Computed values

r2SCAN+rVV10 run on clean Ru(0001) surface, tetraisopropoxohafnium adsorbed on a full inhibitor layer of (dimethylamino)trimethylsilane (bound by SiMe3(NMe2) → SiC5H14N* + ½ H2; 1.9 per nm²), less one molecule per cell,, surface cell area 1.57 nm² finished: minimum interatomic distance between O of the adsorbed molecule and Ru of the substrate surface = 2.12 Å, minimum interatomic distance between Hf of the adsorbed molecule and Ru of the substrate surface = 2.81 Å, Δz of the precursor's Hf from the undisturbed layer's top heavy atom, positive above it = -2.0 Å, q_Bader of the adsorbed molecule = -0.23 e